Zr4Nb2SiCN4 (No. 8) by PBEsol -> energy of formation -0.9 eV/atom